MgCo2Zn (space group I4/mmm) / DFT (r2SCAN) / E_f 0.1 eV/atom